First-principles data

K₂Te₂O₇ (No. 74) by r²SCAN → nearest-neighbour bond length d(Te–O) 1.80 Å, nearest-neighbour bond length d(K–O) 2.52 Å